dissociation of adsorbed HCOOH into adsorbed COOH and H on Ru(10-15) at an EtCp precoverage of 1.8 nm⁻², 1.69 nm² cell; RPBE//rev-vdW-DF2 (remark: any barrier to entering the layer is left out; the saddle is mainly another motion than the bond's breaking); transition-state energy referenced to the vapour-phase reactant -0.26 eV
NH3* dissociation to NH2* + H* on PF3/Rh(111) with 3.0 PF3 species/nm², 1.01 nm² cell; r2SCAN+rVV10//rev-vdW-DF2 (remark: the same calculation in rev-vdW-DF2 missed its lab check on clean surfaces' barriers; any barrier to entering the layer is left out; the slab's lower magnetic state isn't used); transition-state energy referenced to the vapour-phase reactant 0.04 eV
BH3* → BH2* + H* on acac-precovered Mo(321) (1.8 acac/nm²), 1.67 nm² cell, acac: acetylacetonate; optB88-vdW//rev-vdW-DF2 (remark: the same calculation in rev-vdW-DF2 missed its lab check on clean surfaces' barriers; the layer has a lower arrangement that the search missed; any barrier to entering the layer is left out); transition-state energy referenced to the vapour-phase reactant -2.72 eV